DFT results

silicon (amorphous, hydrogenated, 10 at.% H, cell formula H12Si108), reaction Si-Si + HBr → Si-Br + H-Si of one molecule with one Si-Si bond, at one 2.35 Å bond picked as typical, with the attacked Si bonded to 4 Si, and the leaving Si to 4 Si at angles of 98°, 100° and 102° to the bond, in the product; r2SCAN+rVV10 (remark: a learned potential made the glass; the molecule splits at another bond first); Bader charge of the attacked Si: 0.00 e; Bader charge of the leaving Si: 0.69 e; Bader charge of the molecule's Br: -0.69 e; Bader charge of the transferred H: -0.63 e
atomic hydrogen adsorbed on the Al-terminated (110) surface of Al3Ta with 8.6 preadsorbed CH3 per nm², in-plane cell area 1.4 nm²; rev-vdW-DF2 (remark: an adsorbed state may be short-lived; the layer has a lower arrangement that the search missed); net Bader charge on the adsorbate: -0.51 e; work function change on adsorption: 0.09 eV; highest harmonic wavenumber of the adsorbate: 1728 cm-1
short-circuited Mo(110)/wurtzite Al0.67Sc0.33N(0001)/Mo(110) capacitor, 8 cation planes thick, ordered alloy with zigzag chains of the rarer cation, bcc Mo strained to fit the film, single domain, with Mg in place of all the outermost cations at its top interface, polarized away from the top interface; RPBE on r2SCAN+rVV10 geometries (remark: the same calculation in HSE06 missed its lab check); electron barrier (interface that the polarization points away from): 1.44 eV; electron barrier (interface that the polarization points toward): 1.16 eV; hole barrier (interface that the polarization points away from): 1.41 eV; hole barrier (interface that the polarization points toward): 1.70 eV
monoclinic hafnium oxide, Ti–Zr defect pair (Ti_Hf–Zr_Hf), charge -2, spin 1, about C1 symmetry, nucleus: Zr with 7 O at 1.96 to 2.31 Å, part of the defect, 3.91 Å from the atom with the most spin; r2SCAN on HSE06 geometries; net spin on the atom (in its Voronoi cell): 0.034 electrons
substitutional Al on the Mo site next to S vacancy in freestanding 2H-MoS2 monolayer; HSE06 (remark: not checked against measurements); binding energy (positive if they attract) (between neutral defects): 1.45 eV
F on O's site in amorphous In-Ga oxide (In:Ga = 1:5), mean over sites, Fermi level at the conduction band minimum, against ½F2 and ½O2; DD-PBE0 (remark: a learned potential made the glass; not checked against measurements); formation energy (charge +1): 0.26 eV
cleavage of the Si–N bond in the silicon nitride model cluster Si(NHSiH3)(NH2)2-NHSiH3 by aqueous OH⁻ in the presence of N(CH3)4⁺, associative mechanism, not the lowest pathway located, 3 additional explicit waters, preformed etchant complex at 1 mol/L; ωB97M-V/C-PCM//B3LYP-D4 (remark: this method missed its lab check; ωB97M-V's Si-N barriers are far below those from measured etch rates); Gibbs energy barrier at 25 °C (largest rise from the reactants or any minimum reached first): 51.7 kJ/mol
adsorbate-free cubic-phase TaN(100) with structural distortion, surface Ta atom (bonded to 4 N, and to C of the adsorbate; 0.7 Å below the adsorbate-free surface's top heavy atom; one of 2 alike) beside reacted CF2 (split into C (on N and Ta) and 2 × F (on Ta)), adsorbed at a surface density of 0.65 × 10¹⁴ per cm²; r2SCAN on r2SCAN+rVV10 geometries (remark: the thin slab distorts; the surface is metastable, as it has a lower form; other products may be lower); Bader charge of Ta (ground state): 1.75 e; Bader charge of Ta (with the core hole, counting its charge): 1.22 e
Si dangling bond (backed by two N and one O) with the Si replaced by Sb, near the Si4O5N2/Si(001) interface, 4.1 Å from interface 1 on the amorphous Si4O5N2 side; HSE06 (remark: one site in one model; shallow levels aren't counted); stable charge across the gap of Si: 0.00 e
SiC (silicon carbide) [P6_3mc], Ga substituting for Si at the C-core basal-plane 90° Shockley partial, 4H polytype, Burgers vector 1/3⟨1-100⟩, line along ⟨11-20⟩, glide plane (0001), core structure: glide set, with the single-period reconstruction, one defect per 12.3 Å of line; HSE06 on r2SCAN geometries (remark: not checked against measurements); most stable charge state (at the core, Fermi level at mid-gap): -1 e; most stable charge state (in the bulk, Fermi level at mid-gap): -1 e; transition level above the bulk valence band (0/-1, at the core): 0.75 eV; transition level above the bulk valence band (0/-1, in the bulk): 0.17 eV
amorphous ZrO2/amorphous Al2O3 heterostructure, Al atom (bonded to 3 O at 1.79 to 1.94 Å; 1.6 Å from the defect's centre; 4.1 Å into the amorphous Al2O3 from the interface) at an O vacancy (charge 0; 3.0 Å into the amorphous Al2O3 from the interface) in a stack; PBEsol ΔSCF on HSE06 geometries (remark: atoms' shifts narrowly missed their lab check; one small model of the interface; the frozen core made Al's shifts 12% off in test molecules); core-level Al 2p binding-energy shift (relative to the same atom without the defect): -1.01 eV; initial-state part of the Al 2p shift (relative to the same atom without the defect): -0.30 eV; final-state (screening) part of the Al 2p shift (relative to the same atom without the defect): -0.71 eV
the gas-phase protolysis GeClI3 + HI → GeI4 + HCl; PW6B95-D3(BJ)//ωB97X-D3(BJ); reaction enthalpy at 298 K: -13.7 kJ/mol